DFT results

Task: estimate the DFT-HSE06 result for MgVO3 in Cmcm.
Answer: lattice constant a 5.257 Å, lattice constant b 10.08 Å, lattice constant c 5.217 Å, density 2.962 g/cm³, mean distance to the nearest neighbour 1.817 Å and shortest distance between two atoms 1.633 Å

Q: What does DFT-r2SCAN give for orthorhombic perovskite bismuth indate in Pna21?
A: The theoretical band gap is 3.43 eV.

Q: What does DFT-r2SCAN give for the (100) surface of Sr2CuOsO6 in I4/m (5.3 Å film)?
A: The surface energy is 0.72 J/m².

Q: What does DFT (LDA) give for Al4InAs2Sb3 in Cm (remark: doubtful: it includes the strain energy of another functional's geometry)?
A: The formation energy is -0.23 eV per atom.

Q: What does HISS give for a (100) slab of CdZnSSe in Pmn21 (4.0 Å film)?
A: The ionization energy is 7.06 eV.

Task: estimate the DFT-r2SCAN result for AlSeO4F in P-1.
Answer: theoretical widest gap near the Fermi level 4.473 eV and theoretical gap between filled and empty levels 4.473 eV

Q: What does r2SCAN+D3(BJ) give for Ta3NbS8 in Imm2?
A: The formation energy is -1.27 eV per atom.

Q: What does DFT (LDA) give for a (001) slab of InSn in Pmmn (20.1 Å film) (remark: doubtful: it includes the strain energy of another functional's geometry)?
A: The surface energy is 0.44 J/m².